Simulation summary

BGa2InP4 (space group R3m), +1% biaxial strain in the (0001) plane by evGW0@r2SCAN -> calculated band gap 0.92 eV
CuLi2Ni5 (space group I4/mmm) by HSE06 hybrid DFT -> net magnetic moment μ 0.51 μB/atom
CaS2Sn (space group P4/nmm), started as P21/m by vdW-DF3-opt2 -> V/N 23.7 A^3/atom
InPd2Zr (space group P63/mmc) by optB86b-vdW -> V/N 18.5 A^3/atom
Al4As4CdO4Zn3 (space group P1) by BLYP (remark: doubtful: it includes the strain energy of another functional's geometry) -> mixing enthalpy with respect to Pca21 ZnAlAsO and Pca21 CdAlAsO 0.802 meV/atom
Os3P2Ti2 (space group R3m) by r2SCAN0+SOC -> V/N 14.2 A^3/atom
β-HfMo2O8, -1% biaxial strain in the (001) plane by PET-MAD-S 1.6 (machine-learned potential) -> elastic strain energy 1.653 meV/atom, mean in-plane stress σ_∥ (positive = tensile) -2.100 GPa
CdKLiTe2 (space group P3m1) by DFT (PBEsol) (remark: doubtful) -> ⟨ε_∞⟩ 6.157, κ_l,avg (300 K) 1.677 W/m-K, κ_L perpendicular to c at 300 K 2.020 W/m-K, c-axis lattice thermal conductivity at 300 K 0.991 W/m-K, average lattice thermal conductivity of the isotopically pure crystal at 300 K 1.701 W/m-K, zero-frequency electronic refractive index (directional average) 2.481